First-principles data

With PBE0-D3(BJ)//ωB97X-D3(BJ), we obtain for the gas-phase reaction RuCp2 + Si(CH3)(OSiH3)3 → Ru(CH3)Cp + Si(OSiH3)3(cyclo[CHCHCHCHCH]) (second reactant: a molecular model of a methyl; surface modeled: a low-k organosilicate) (remark: not checked against measurements) a 298 K reaction enthalpy of 360.3 kJ/mol.

With ωB97M(2)//PBE0-D3(BJ), we obtain for the gas-phase reaction HCOOH → H2O + CO (remark: not checked against measurements) a ΔH_298K of reaction of 27.6 kJ/mol.

Calculations on the gas-phase reaction BiH2(SH) → BiH + H2S with r2SCAN-D4//PBE0-D3(BJ) (remark: not checked against measurements; spin-orbit coupling is treated only roughly) yield a ΔH_298K for the reaction of 51.6 kJ/mol.

With CCSD(T)//PBE0-D3(BJ), we obtain for the gas-phase reaction ZnMe(OiPr) → ZnMe(OH) + propene (remark: not checked against measurements) a ΔH_298K for the reaction of 56.0 kJ/mol.

With r2SCAN-D4//PBE0-D3(BJ), we obtain for the gas-phase reaction CH2CCHC(CH2)OH → CH2CCHC(CH2)O + H (remark: not checked against measurements) a ΔH_298K of reaction of 330.8 kJ/mol.

With ωB97M-V//ωB97X-D3(BJ), we obtain for gas-phase abstraction from HfF4 by SiH3 to form HfF3 and SiH3F (remark: this method missed its lab check on transition metals' reaction enthalpies; strong spin-orbit coupling is left out) a 298 K reaction enthalpy of 29.8 kJ/mol, a Gibbs free energy change for the reaction at 100 °C and 1 bar of 25.2 kJ/mol, a Gibbs free energy change for the reaction at 200 °C and 1 bar of 24.6 kJ/mol, a Gibbs free energy change for the reaction at 300 °C and 1 bar of 24.3 kJ/mol and a Gibbs free energy change for the reaction at 400 °C and 1 bar of 24.1 kJ/mol.

Calculations on the gas-phase reaction GeH3(NMe2) → GeH4 + MeN=CH2 with ωB97M-V//PBE0-D3(BJ) (remark: not checked against measurements) yield a ΔH_298K for the reaction of 87.8 kJ/mol, a reaction free energy at 298 K and 1 bar of 46 kJ/mol, a reaction free energy at 500 K and 1 bar of 17 kJ/mol and a reaction free energy at 700 K and 1 bar of -11 kJ/mol.

Calculations on the gas-phase proton-transfer reaction HfI4 + N2H4 → Hf(NH2NH)I3 + HI with PW6B95-D3(BJ)//ωB97X-D3(BJ) (remark: the same calculation in ωB97M-V missed its lab check on transition metals' reaction enthalpies) yield a 298 K reaction enthalpy of 4.5 kJ/mol.

Calculations on the gas-phase silylation Mo(CH2CHCH2)Cp(CO)2 + SiH4 → Mo(SiH3)Cp(CO)2 + CH3CHCH2 with r2SCAN-D4//ωB97X-D3(BJ) (remark: not checked against measurements) yield a 298 K reaction enthalpy of 47.1 kJ/mol.

With PW6B95-D3(BJ)//ωB97X-D3(BJ), we obtain for the oxidative addition reaction RhCl(CO) + H2O → RhH(OH)Cl(CO) in the gas phase (remark: the same calculation in ωB97M-V missed its lab check on transition metals' reaction enthalpies) a 298 K reaction enthalpy of 2.9 kJ/mol.

With ωB97M-V//PBE0-D3(BJ), we obtain for the gas-phase reaction Mn(EtCp)2 + NH3 → Mn(EtCp)(NH2) + EtCpH (remark: not checked against measurements; the functionals disagree widely; a ground state's spin is unsure) a ΔH_298K for the reaction of 85.6 kJ/mol, a reaction free energy at 298 K and 1 bar of 54 kJ/mol, a reaction free energy at 500 K and 1 bar of 34 kJ/mol and a reaction free energy at 700 K and 1 bar of 15 kJ/mol.

With ωB97M(2)//PBE0-D3(BJ), we obtain for the gas-phase reaction Si(CH3)3(OCH(CH2N(CH3)2)(CH3)) → Si(CH3)3(OCHCH3) + CH3N(CH2)CH3 (remark: not checked against measurements) a ΔH_298K of reaction of 329.1 kJ/mol.

Calculations on the gas-phase proton-transfer reaction MoO2Cl2 + CH3OH → MoO2(CH3O)Cl + HCl with r2SCAN-D4//ωB97X-D3(BJ) (remark: the same calculation in ωB97M-V missed its lab check on transition metals' reaction enthalpies) yield a 298 K reaction enthalpy of 1.6 kJ/mol.

Calculations on the gas-phase reaction AlH2(Me-amd) → AlH2(CH3NC(CH3)NCH2) + H (Me-amd: N,N'-dimethylacetamidinate) with ωB97M(2)//PBE0-D3(BJ) (remark: not checked against measurements) yield a ΔH_298K of reaction of 371.0 kJ/mol.

With CCSD(T)//PBE0-D3(BJ), we obtain for the gas-phase reaction Ti(NEt2)(OMe)3 → Ti(NHEt)(OMe)3 + C2H4 (remark: not checked against measurements) a ΔH_298K for the reaction of 81.4 kJ/mol.

Calculations on the gas-phase reaction CH3N(CH3)CHCH2 → CH3NCHCH2 + CH3 with ωB97M-V//PBE0-D3(BJ) yield a ΔH_298K of reaction of 290.4 kJ/mol.

Calculations on the gas-phase reaction VO(NMe2)3 → V(O)H(NMe2)2 + MeN=CH2 with ωB97M-V//PBE0-D3(BJ) (remark: not checked against measurements) yield a ΔH_298K for the reaction of 163.6 kJ/mol, a reaction free energy at 298 K and 1 bar of 111 kJ/mol, a reaction free energy at 500 K and 1 bar of 73 kJ/mol and a reaction free energy at 700 K and 1 bar of 36 kJ/mol.

Calculations on the gas-phase reaction Mg(vinyl)2 → MgH(vinyl) + C2H2 with PBE0-D3(BJ) (remark: not checked against measurements) yield a ΔH_298K for the reaction of 179.4 kJ/mol and a ΔrS(298 K, 1 bar) of 124 J/(mol K).

Calculations on the gas-phase reaction MoCl6 + H2O → MoCl5(OH) + HCl with PBE0-D3(BJ) (remark: not checked against measurements) yield a ΔH_298K for the reaction of -0.2 kJ/mol and a ΔrS(298 K, 1 bar) of 20 J/(mol K).

With PBE0-D3(BJ)//ωB97X-D3(BJ), we obtain for the gas-phase ligand exchange NbI5 + BH3 → NbHI4 + BH2I (remark: not checked against measurements) a 298 K reaction enthalpy of 6.2 kJ/mol.

With r2SCAN-D4//ωB97X-D3(BJ), we obtain for the gas-phase reaction Ru(C2H5)Cp(CO) + SiF(OH)(OSiH3)2 → RuH(OSiF(OSiH3)2)(C2H5)Cp(CO) (second reactant: a molecular model of a silanol beside a fluoride; surface modeled: silica) (remark: not checked against measurements; a species has a lower, rearranged form) a 298 K reaction enthalpy of -0.7 kJ/mol.

Calculations on the gas-phase reaction HCl + Si(CH3)(OSiH3)3 → CH4 + SiCl(OSiH3)3 (second reactant: a molecular model of a methyl; surface modeled: a low-k organosilicate) with PBE0-D3(BJ)//ωB97X-D3(BJ) (remark: not checked against measurements) yield a 298 K reaction enthalpy of -90.3 kJ/mol.

With CCSD(T)//ωB97X-D3(BJ), we obtain for the gas-phase ligand exchange ZnCl2 + Al(CH3)3 → Zn(CH3)Cl + Al(CH3)2Cl (remark: not checked against measurements) a 298 K reaction enthalpy of -51.7 kJ/mol.

With rev-vdW-DF2//PBE0-D3(BJ), we obtain for the gas-phase reaction Al(N(CH3)2)2(acac) → Al(N(CH3)2)2(CH3) + CH3C(O)CHCO (acac: acetylacetonate) (remark: not checked against measurements) a ΔH_298K of reaction of 315.7 kJ/mol.